Within harmonic transition-state theory on optB88-vdW//rev-vdW-DF2, cyclo[CH(O)CHCHCHCHCH]* + O* → cyclo[CCHCHCH(O)CHCH]* + OH* on Ir(100) (remark: the same calculation in rev-vdW-DF2 missed its lab check on barriers; the barrier may be too low, as DFT didn't follow the whole path; a lower minimum lies just before the saddle) is found to have a 200 °C forward rate constant per site at unit coverages, log10(k/s⁻¹) of 0.1, a 300 °C forward rate constant per site at unit coverages, log10(k/s⁻¹) of 2.3 and a 400 °C forward rate constant per site at unit coverages, log10(k/s⁻¹) of 3.9.

Within harmonic transition-state theory on RPBE//rev-vdW-DF2, the reaction Ru(cyclo[CCHCHCHCHCH])(chd)* → Ru(chd)* + cyclo[CCHCHCHCHCH]* on Ru(0001) precovered with 7.5 CO per nm² (1.59 nm² cell, chd: 1,3-cyclohexadiene) (remark: an adsorbate's ring lies on the surface, and has nearly left its metal) is found to have a log10 of the forward rate constant in s⁻¹ at 200 °C of 3.0, a log10 of the forward rate constant in s⁻¹ at 300 °C of 4.7 and a log10 of the forward rate constant in s⁻¹ at 400 °C of 5.9.

the reaction Rh(MeCp)(chd)* → Rh(MeCp)* + chd* on Rh(211) precovered with 11.2 H per nm² (1.78 nm² cell, chd: 1,3-cyclohexadiene) was studied in harmonic transition-state theory on RPBE//rev-vdW-DF2 (remark: an adsorbate's ring lies on the surface, and has nearly left its metal; DFT didn't follow the whole path; an earlier saddle may be higher; may be too fast, as any rise to the separated fragments isn't counted; the reactant is unbound in this method, so this means little), where its log10 of the forward rate constant in s⁻¹ at 200 °C equals 3.3, its log10 of the forward rate constant in s⁻¹ at 300 °C equals 4.9 and its log10 of the forward rate constant in s⁻¹ at 400 °C equals 6.0.

the elementary step Al(CH₂CHCH₂)Cl₂* + * → AlCl₂* + CH₂CHCH₂* on Al-terminated NiAl(100) was studied in harmonic transition-state theory on optB88-vdW//rev-vdW-DF2 (remark: the same calculation in rev-vdW-DF2 missed its lab check on barriers), where its log10 of the forward rate constant in s⁻¹ at 200 °C equals 11.5, its log10 of the forward rate constant in s⁻¹ at 300 °C equals 11.7, its log10 of the forward rate constant in s⁻¹ at 400 °C equals 11.9, its base-10 logarithm of the per-site reverse rate constant in s⁻¹ at 300 °C and unit coverages equals 7.8 and its base-10 logarithm of the reactive sticking coefficient at 300 °C equals 0.0.

Within harmonic transition-state theory on rev-vdW-DF2, the reaction RuCl4* + AlCl3* → AlCl4* + RuCl3* on Al/Ru-terminated RuAl(110) (remark: this method missed its lab check on barriers; close to its periodic image, so may depend on the cell's size; only an estimate, as no saddle converged; further bonds break past the saddle) is found to have a 200 °C forward rate constant per site at unit coverages, log10(k/s⁻¹) of 4.5, a 300 °C forward rate constant per site at unit coverages, log10(k/s⁻¹) of 6.2, a 400 °C forward rate constant per site at unit coverages, log10(k/s⁻¹) of 7.4 and a base-10 logarithm of the per-site reverse rate constant in s⁻¹ at 300 °C and unit coverages of 13.1.

Al–N(CH₃)₂ bond cleavage in Al(N(CH₃)₂)I* to AlI* + N(CH₃)₂* on the Al-terminated (110) surface of D023-ZrAl₃ was studied in harmonic transition-state theory on rev-vdW-DF2 (remark: this method missed its lab check on barriers), where its log10 of the forward rate constant in s⁻¹ at 200 °C equals 3.8, its log10 of the forward rate constant in s⁻¹ at 300 °C equals 5.5, its log10 of the forward rate constant in s⁻¹ at 400 °C equals 6.7 and its base-10 logarithm of the per-site reverse rate constant in s⁻¹ at 300 °C and unit coverages equals 6.8.

the reaction Cu(acac)2* + H* → Cu(acac)* + Hacac* on Al/Cu-terminated η2-CuAl(001) (axes b < c < a) (Hacac: acetylacetone (enol), acac: acetylacetonate) was studied in harmonic transition-state theory on r2SCAN+rVV10//rev-vdW-DF2 (remark: the same calculation in rev-vdW-DF2 missed its lab check on barriers; the path's real top is probably higher; only an estimate, as no saddle converged), where its 200 °C forward rate constant per site at unit coverages, log10(k/s⁻¹) equals -5.5, its 300 °C forward rate constant per site at unit coverages, log10(k/s⁻¹) equals -2.4, its 400 °C forward rate constant per site at unit coverages, log10(k/s⁻¹) equals -0.2 and its base-10 logarithm of the per-site reverse rate constant in s⁻¹ at 300 °C and unit coverages equals -4.4.

Within harmonic transition-state theory on RPBE//rev-vdW-DF2, the reaction SiH3Cl* → SiH2Cl* + H* on Si-terminated CoSi2(111) precovered with 2.7 Me-amd per nm² (1.49 nm² cell, Me-amd: N,N'-dimethylacetamidinate) (remark: the layer has a lower arrangement that the search missed; DFT didn't follow the whole path; the reactant is unbound in this method, so this means little) is found to have a log10 of the forward rate constant in s⁻¹ at 200 °C of 10.5, a log10 of the forward rate constant in s⁻¹ at 300 °C of 10.8 and a log10 of the forward rate constant in s⁻¹ at 400 °C of 11.0.

Within harmonic transition-state theory on optB88-vdW//rev-vdW-DF2, Ni–I bond scission of NiI* to Ni* + I* over the Al termination of Ni₂Al₃(101̄1) (remark: the same calculation in rev-vdW-DF2 missed its lab check on barriers) is found to have a log10 of the forward rate constant in s⁻¹ at 200 °C of 8.4, a log10 of the forward rate constant in s⁻¹ at 300 °C of 9.0, a log10 of the forward rate constant in s⁻¹ at 400 °C of 9.5 and a base-10 logarithm of the per-site reverse rate constant in s⁻¹ at 300 °C and unit coverages of 11.1.

Within harmonic transition-state theory on optB88-vdW//rev-vdW-DF2, the reaction MoO2Br2* → MoO2Br* + Br* on Mo(321) precovered with 12.6 NH per nm² (1.11 nm² cell) (remark: the same calculation in rev-vdW-DF2 missed its lab check on clean surfaces' barriers; it may split as it lands; a ligand has nearly left the adsorbed molecule; may be too fast, as any rise to the separated fragments isn't counted) is found to have a log10 of the forward rate constant in s⁻¹ at 200 °C of 11.4, a log10 of the forward rate constant in s⁻¹ at 300 °C of 11.6 and a log10 of the forward rate constant in s⁻¹ at 400 °C of 11.7.

the reaction Co(CH2CHCH2)(CO)3* → Co(CO)3* + CH2CHCH2* on Co/Si-terminated CoSi(100) precovered with 2.6 CH2CHCH2 per nm² (1.56 nm² cell) was studied in harmonic transition-state theory on rev-vdW-DF2 (remark: this method missed its lab check on clean surfaces' barriers; may be too fast, as any rise to the separated fragments isn't counted), where its log10 of the forward rate constant in s⁻¹ at 200 °C equals 1.7, its log10 of the forward rate constant in s⁻¹ at 300 °C equals 3.9 and its log10 of the forward rate constant in s⁻¹ at 400 °C equals 5.4.

Within harmonic transition-state theory on r2SCAN+rVV10//rev-vdW-DF2, bond cleavage in ScBr₃* yielding ScBr₂* and Br* on the Al/Sc-terminated (111) facet of Al₃Sc decorated with Sc adatoms at 10.3 nm⁻² (1.16 nm² of surface per periodic cell) (remark: the same calculation in rev-vdW-DF2 missed its lab check on clean surfaces' barriers; may include the slab's own magnetism; an adsorbed state may be short-lived; it may split as it lands; may be too fast, as any rise to the separated fragments isn't counted) is found to have a log10 of the forward rate constant in s⁻¹ at 200 °C of 9.6, a log10 of the forward rate constant in s⁻¹ at 300 °C of 10.1 and a log10 of the forward rate constant in s⁻¹ at 400 °C of 10.4.

the reaction Ti(CH3)Cl3* + Si* → Ti(CH3)Cl2* + SiCl* on Si/Ti-terminated C54-TiSi2(131) (axes a < b < c) was studied in harmonic transition-state theory on r2SCAN+rVV10//rev-vdW-DF2 (remark: the same calculation in rev-vdW-DF2 missed its lab check on barriers; the barrier may be too low, as DFT didn't follow the whole path), where its 200 °C forward rate constant per site at unit coverages, log10(k/s⁻¹) equals 3.0, its 300 °C forward rate constant per site at unit coverages, log10(k/s⁻¹) equals 4.9, its 400 °C forward rate constant per site at unit coverages, log10(k/s⁻¹) equals 6.2 and its base-10 logarithm of the per-site reverse rate constant in s⁻¹ at 300 °C and unit coverages equals 3.1.

the reaction Al(C2H5)3* → Al(C2H5)2* + C2H5* on Al/Ir-terminated IrAl(110) precovered with 2.9 CH2CHCH2 per nm² (1.02 nm² cell) was studied in harmonic transition-state theory on r2SCAN+rVV10//rev-vdW-DF2 (remark: the same calculation in rev-vdW-DF2 missed its lab check on clean surfaces' barriers; an adsorbed state may be short-lived; it may split as it lands; the barrier may be too high, as the path starts above the reactants' lowest state; the layer rearranges into a higher form than its reference, and a lower one may exist; no saddle was found on the path; may be too fast, as any rise to the separated fragments isn't counted), where its log10 of the forward rate constant in s⁻¹ at 200 °C equals 2.8, its log10 of the forward rate constant in s⁻¹ at 300 °C equals 4.5 and its log10 of the forward rate constant in s⁻¹ at 400 °C equals 5.6.

the dissociation of adsorbed CH₃COH into adsorbed CH₃CO and H on Pt(111) was studied in harmonic transition-state theory on r2SCAN+rVV10//rev-vdW-DF2 (remark: the same calculation in rev-vdW-DF2 missed its lab check on barriers), where its log10 of the forward rate constant in s⁻¹ at 200 °C equals 11.5, its log10 of the forward rate constant in s⁻¹ at 300 °C equals 11.7, its log10 of the forward rate constant in s⁻¹ at 400 °C equals 11.9 and its base-10 logarithm of the per-site reverse rate constant in s⁻¹ at 300 °C and unit coverages equals 8.7.

Within harmonic transition-state theory on rev-vdW-DF2, the reaction Ni(CH2CHCH2)(Cp)* → Ni(Cp)* + CH2CHCH2* on Ni/Si-terminated NiSi(111) precovered with 3.5 CH3 per nm² (1.16 nm² of surface per periodic cell) (remark: this method missed its lab check on clean surfaces' barriers; the layer rearranges into a higher form than its reference, and a lower one may exist; DFT didn't follow the whole path; may be too fast, as any rise to the separated fragments isn't counted) is found to have a log10 of the forward rate constant in s⁻¹ at 200 °C of 8.8, a log10 of the forward rate constant in s⁻¹ at 300 °C of 9.6, a log10 of the forward rate constant in s⁻¹ at 400 °C of 10.2 and a log10(reaction probability per collision from the gas) at 300 °C, site blocking by the layer ignored of -0.2.